Simulation summary

* amorphous Al₂O₃ with 7.2 OH groups/nm², Cl atom (bonded to Si; accepting an H bond from O) of intact adsorbed SiHCl3, coverage 0.90 per nm²: r²SCAN ΔSCF on r²SCAN+rVV10 geometries (remark: not checked against measurements; one small patch, and a learned potential made the glass; the surface is metastable, as it has a lower form; at best metastable, as a reacted form is lower; a bond of the surface opens) Cl 2p3/2 core-electron binding energy shift (ΔCEBE) relative to Cl bound to Si in an isolated SiHCl₃ molecule -2.95 eV, Cl 2p3/2 BE shift, initial-state part (reference: Cl bonded to Si in gas-phase SiHCl₃) -1.69 eV, final-state term of ΔBE(Cl 2p3/2) vs. gas-phase SiHCl₃ (reference Cl bonded to Si) -1.26 eV